Simulation summary

| Crystal | Space group | Case | Functional | Result |
|---|---|---|---|---|
| IrAl5 | Pmmm | - | LDA | DOS near E_F (about ±0.2 eV) 0.370 states/eV per atom |
| Hf₂ZrCN₂ | P3m1, #156 | -1.5% strain applied along the [112̄0] axis | HSE12s | DOS near E_F (about ±0.2 eV) 0.224 states/eV per atom; elastic strain energy 4.038 meV/atom; applied uniaxial stress (σ > 0 for tension) -7.454 GPa |
| SiSn | Cm | - | r2SCAN | DOS near E_F (about ±0.2 eV) 0.030 states/eV per atom |
| aluminum antimonide | P6₃/mmc, #194 | (0001)-plane biaxial strain: +1% | rMS-RPBEl | DOS near E_F (about ±0.2 eV) 0.357 states/eV per atom; average electron speed at the Fermi level 8.429 10⁵ m/s; avg. in-plane stress (+ = tension) 0.604 GPa |
| Ta2C | R-3m | on the lattice of Hf2C | r2SCAN | DOS near E_F (about ±0.2 eV) 0.612 states/eV per atom; average electron speed at the Fermi level 2.840 10⁵ m/s |
| SrTiPt | P4/nmm, #129 | - | r2SCAN | DOS near E_F (about ±0.2 eV) 0.955 states/eV per atom; isotropically averaged Drude plasma energy 3.357 eV; ω_p (basal plane) 3.988 eV; c-axis Drude plasma frequency 1.414 eV; (ρλ)_avg over directions 16.49 10⁻¹⁶ Ω m²; ab-plane ρ × λ 11.61 10⁻¹⁶ Ω m² |
| RuCu₈ | I4/mmm, #139 | P = 3 GPa | N12 | DOS near E_F (about ±0.2 eV) 0.644 states/eV per atom |
| Rh₂PtCu₃ | Amm2, #38 | shear strain of +4.5% between the [100] and [010] directions | HSE06 | DOS near E_F (about ±0.2 eV) 0.725 states/eV per atom; elastic strain energy 7.848 meV/atom; shear stress 4.200 GPa |
| SrCuIn₂Ge | I4mm, #107 | - | MS2 | DOS near E_F (about ±0.2 eV) 0.251 states/eV per atom |
| HfTiCN | R3m, #160 | P = 7.5 GPa | LDA | DOS near E_F (about ±0.2 eV) 0.284 states/eV per atom; average electron speed at the Fermi level 6.966 10⁵ m/s |
| TaNbCN | P-6m2 | - | PBEsol | DOS near E_F (about ±0.2 eV) 0.495 states/eV per atom; Hill-averaged shear modulus G_H 190.6 GPa; E_Hill 477.2 GPa; C11 575.3 GPa; C12 201.1 GPa; C13 130.3 GPa |
| Ni3C | R-3c | +2% uniaxial strain along [11-20] | PBEsol | DOS near E_F (about ±0.2 eV) 0.648 states/eV per atom; elastic strain energy 1.890 meV/atom; applied uniaxial stress (σ > 0 for tension) 3.260 GPa |
| In₄LaY | F4̄3m, #216 | - | HSE06 | DOS near E_F (about ±0.2 eV) 0.399 states/eV per atom |
| MgNb₂Ti | P4/mmm, #123 | fixed MgZr₂Ti cell | r2SCAN | DOS near E_F (about ±0.2 eV) 1.433 states/eV per atom; average electron speed at the Fermi level 1.955 10⁵ m/s |
| Cr2RhAu5 | I4/mmm | - | PBEsol | DOS near E_F (about ±0.2 eV) 0.678 states/eV per atom; spin polarisation in the vicinity of the Fermi level 75.67 %; Hill-averaged shear modulus G_H 52.11 GPa; E_Hill 142.3 GPa; C11 232.7 GPa; C12 137.9 GPa |
| Cu2HgSnSe3Te | Cm | -1% biaxial strain in the (010) plane | r2SCAN | DOS near E_F (about ±0.2 eV) 0.063 states/eV per atom; elastic strain energy 1.575 meV/atom; avg. in-plane stress (+ = tension) -0.961 GPa |